When VMnO3 (P-1, #2) is calculated with r²SCAN, the average volume per atom is 10 A^3/atom. When Nb3In2HS6 (P-3c1, #165) is calculated with r2SCAN+rVV10, the average volume per atom is 20 A^3/atom. We ran r²SCAN on Ir2FeMg2 (P4/nmm, #129) and found that its average volume per atom is 15 A^3/atom. We ran r2SCAN+rVV10 on InHf8Si8Sb4Te4 (Cmmm, #65) and found that its average volume per atom is 22 A^3/atom.